Crystal	Symmetry	System	experiment	Theory	Remark	Theoretical bandgap [eV]
CTi2	P-3m1, trigonal	-	-	PBEsol+DMFT	-	0.00
Ga2In2Au7	C2/m, monoclinic	-	-	SOGGA	-	0.00
NaCuHgSiS4	I-4	on the lattice of CuAgHgSiS4	-	HSE06	-	1.89
AuAgZn2In2	P3m1	on the lattice of AuAgCu2In2	-	OFR2	-	0.00
TaZrTiSe6	P3m1, trigonal	biaxial ε∥ = -1.5%, (0001) plane	-	HSE06	-	0.00
NiTiY	Pnma, orthorhombic	-	-	r2SCAN	-	0.00
PtNiCo2W2Ti2	Cmmm, orthorhombic	biaxial ε∥ = +1%, (001) plane	-	N12-SX	-	0.00
IrMn3Ti2Hf2	Pmmm, orthorhombic	biaxial ε∥ = -0.8%, (100) plane	-	PBEsol	-	0.00
MnNaKH6	F-43m, cubic	-	-	HSE06	-	4.06
Sc2Tl2As2O	I4/mmm, tetragonal	-	-	HSE06	-	0.00
C18H8N4O2	C2/m	-	-	r²SCAN+D3(BJ)	-	1.71
TlSeS	P21/c	-	-	PBEsol+D3	doubtful: the cell's symmetry or starting geometry may have kept it from a lower structure	0.46
Ir2Tl5	C2/c	-	-	HSE12s	-	0.00
NiLaLi2	Cmcm, orthorhombic	-	-	PBEsol+DMFT	-	0.00
PbCd2S3	I4/mmm, tetragonal	-	-	r2SCAN	doubtful: the gap is so narrow that the bands may be crossed or inverted	0.08
Bi2MnO6	P-31m, trigonal	-	-	HSE06	not the ground state	0.00
FePt6In	P4/mmm	-	-	r2SCAN	-	0.00
PbMg2Cl6	P-31m	-	-	PBEsol	-	4.12
Cu6CoPt	P4/mmm, tetragonal	biaxial ε∥ = +2.4%, (001) plane	-	LDA	-	0.00
CdPbS2	P3m1, trigonal	with the lattice vectors of PbCdSe2	-	HSE06@PBE	-	2.05
InLaS2	R-3m, rhombohedral	pressurized to 1.5 GPa	-	TM	-	1.17
Pr2ZnSi	P4/mmm	-	-	HSE06	-	0.00
Al2LuLaO6	P4/mmm, tetragonal	-	-	DD-r²SCANH	-	5.42
CoCu2I4	Fmm2, orthorhombic	biaxial ε∥ = +1.5%, (001) plane	-	LDA	-	0.19
Tl2Ba3O6	I4/mmm, tetragonal	-	-	LAK	-	0.00
SiPd2	I4/mmm, tetragonal	[100]–[001] shear strain: +1.12%	unstrained SiPd2 (P-62m): band gap 0 eV (a metal, no gap)	SCAN	-	0.00
NbF5	P4/n, tetragonal	pressurized to 3 GPa	-	HSE06+D3	-	7.09
Ga3Np	P4/mmm, tetragonal	+2.25% strain along [110], no Poisson relaxation	-	optB86b-vdW	not the ground state	0.00
Sn2Si5C	I-4, tetragonal	biaxial ε∥ = +2.4%, (001) plane	-	PBEsol	-	0.00
Ga3Co4Fe	R-3m, rhombohedral	biaxial ε∥ = -3%, (0001) plane	-	PBEsol	-	0.00
Al5Ga3N7P	P3m1, trigonal	-	-	revPBE0	doubtful: the run may have ended in a false, metastable or unconverged electronic or spin state	0.74
NbMnSe3	P21/m, monoclinic	-	-	HISS	-	0.00